crystal	symmetry	method	result
Fe3Co4Ga	P-4m2, #115	r2SCAN	largest atomic moment 2.86 μB; magnetisation 1.92 T; size of the spin polarisation at Fermi level 49 %; lead of parallel spins over the best other order 93 meV per magnetic atom
VCu	P4/nmm, #129	r2SCAN	largest atomic moment 0.83 μB; magnetisation 0.00 T; size of the spin polarisation at Fermi level 0.00 %; lead of parallel spins over the best other order -9 meV per magnetic atom
Fe4O5	I4/m, #87	r2SCAN+U	largest atomic moment 3.70 μB; magnetisation 0.00 T; lead of parallel spins over the best other order -89 meV per magnetic atom
Bi2FeGaO6	P1	r2SCAN+U	largest atomic moment 3.77 μB; magnetisation 0.00 T; lead of parallel spins over the best other order -25 meV per magnetic atom